Computed values

slab model of the monoclinic ZrO$_{2}$ ($\bar{1}$01) surface (P21/c, free-standing, 7 cation layers), uncovered surfaces
functional: one-shot HSE06 on r2SCAN+rVV10 orbitals and geometries
remark: not checked against measurements; the k-mesh can miss a band edge
ionisation potential averaged over the two faces: 7.49 eV
E$_{ea}$ averaged over the two sides: 1.90 eV
theoretical bandgap (counting any surface states): 5.59 eV